Simulation summary

According to r2SCAN+rVV10, a gain peak (mostly the antisymmetric deformation of CH3 bonded to Si) in the infrared difference spectrum (after less before, reacting groups only, field normal to the surface, 20 cm-1 line width) of the step SiH3CH3(g) → SiH2CH3* + H* (at two bonded surface atoms (bare Si and bare Si)) on H-terminated Si(110) (apart from the reaction site) (slab model with a cell area of 1.3 nm²) (remark: the product may have lower forms) has a harmonic wavenumber of 1441 cm-1. At the PBEsol level, the band of the C-H stretch of CH3 bonded to N (the 3rd highest in wavenumber of 4 such; one mode per cell) at the reacting site after the step N-H* + Hf(NEtMe)4 → N-Hf(NEtMe)3* + HNEtMe on β-Si3N4(0001) (NH2: 6.0 nm⁻², NH: 6.0 nm⁻²) (slab model with a cell area of 1.5 nm²) (remark: such values missed their lab check in r2SCAN+rVV10; the product may have lower forms) shows a harmonic wavenumber of 2910 cm-1. At the r2SCAN+rVV10 level, the band of the bend of CH bonded to two C and Ru (mixed with the C-C stretch of CH bonded to two C and Ru; the 3rd highest in wavenumber of 5 such; 2 modes per cell) at the reacting site after the step O-H* + RuCp2 → O-Ru(C5H5)* + CpH on low-cristobalite SiO2(101) (single-silanol coverage: 4.9 nm⁻²) (slab model with a cell area of 1.6 nm²) (remark: such values missed their lab check in r2SCAN+rVV10; the product may have lower forms) shows a harmonic wavenumber (intensity-weighted mean) of 1056 cm-1. According to PBEsol, the band of the Hf-O stretch of OH bonded to Hf (one mode per cell) at the reacting site before the step O-H* + Hf(OMe)4 → O-Hf(OMe)3* + MeOH on hydroxylated monoclinic HfO2(-111), with 2.3 terminal OH and 2.3 bridging OH per nm² (1.3 nm² cell) (remark: such values missed their lab check in r2SCAN+rVV10; less sure, as it couples to atoms that were held) has a harmonic wavenumber of 513 cm-1. According to PBEsol, the band of the bend of OH bonded to two Al (the 5th highest in wavenumber of 6 such; one mode per cell) on amorphous Al2O3 with 7.2 OH per nm² (1.1 nm² cell) (remark: such values missed their lab check in r2SCAN+rVV10; one small patch, and a learned potential made the glass) has a harmonic wavenumber of 850 cm-1. At the HSE06 at r2SCAN's lattice level, a substitutional Sn impurity at the Ga site adjacent to a H interstitial defect (Sn_Ga–H_i) in β-Ga2O3 (charge 0, at a 6-fold site of Ga, Cs symmetry, local vibrational mode: the 2nd highest of 3) shows a harmonic wavenumber of 1517 cm-1. According to ωB97X-D3(BJ), gaseous LuI2 (name: lutetium diiodide) has a harmonic wavenumber (mode 1 of 3 in ascending order) of 20 cm-1, a harmonic wavenumber (mode 2 of 3 in ascending order) of 166 cm-1 and a harmonic wavenumber (mode 3 of 3 in ascending order) of 219 cm-1. At the r2SCAN level, a substitutional B impurity at the Ga site adjacent to a substitutional F impurity at the N site (B_Ga–F_N) in hexagonal GaN (charge 0, C3v symmetry, local vibrational mode: the 2nd highest of 5, 2-fold degenerate) (remark: may lie within the host's longitudinal optical band) shows a harmonic wavenumber of 779 cm-1, a harmonic wavenumber (from the fewer displacements used to compare functionals) of 784 cm-1 and a harmonic wavenumber (¹⁰B in place of ¹¹B at the defect's B) of 800 cm-1. At the r2SCAN+rVV10 level, the band of the Al-N stretch of NH2 bonded to Al (mixed with the motion of the slab's own bonds; 2 modes per cell) at the reacting site before the step N-H* + HfCl4 → N-HfCl3* + HCl on AlN(10-10) surface with each top-layer Al capped by one NH2 and each top-layer N by one H (slab model with a cell area of 0.9 nm²) shows a harmonic wavenumber (intensity-weighted mean) of 715 cm-1 and a harmonic wavenumber with D in place of H of 692 cm-1. According to RPBE at r2SCAN's lattice, a C-on-Si antisite defect adjacent to a substitutional P impurity at the Si site (C_Si–P_Si) in 4H-SiC (4H polytype, charge +1, C1 symmetry, local vibrational mode: the highest of 7, mostly of atoms other than the defect's C and P, in a phonon gap) (remark: its lab check passed, but had no case like this) has a harmonic wavenumber of 719 cm-1. At the PBEsol at r2SCAN's lattice level, a substitutional Sn impurity at the Ge site adjacent to a H interstitial defect (Sn_Ge–H_i) in zinc-blende SiGe (an ordered alloy, charge -1, C3v symmetry, local vibrational mode: the highest of 4, mainly a stretch of Si-H) (remark: the cell may be too small; rough, as the stretch pulls hard on its neighbours) shows a harmonic wavenumber (64-site cell, one k-point) of 1387 cm-1.